* loss of one O atom from adsorbed MoO3 to the Mo(321) surface, leaving MoO2* and O*: rev-vdW-DF2 breaking Mo-O bond distance at the TS 2.34 angstrom, ν‡ (magnitude of the imaginary frequency, fixed slab) 53 cm-1, q_ads(TS), net Bader charge -2.31 e, zero-point energy contribution to the forward activation barrier -0.03 eV